[HSEsol] TlInCl4 (P2/c): calculated Eg^dir = 3.95 eV, mass per unit volume = 4.17 g/cm³, energy above the convex hull of competing phases = 34 meV atom⁻¹
[r²SCAN0] Cs2LiLuCl6 (Fm-3m): calculated Eg^dir = 7.83 eV, mass per unit volume = 3.90 g/cm³, energy above the convex hull of competing phases = -18 meV atom⁻¹